[r²SCAN] CGeHf2 MAX phase: formation enthalpy = -0.89 eV/atom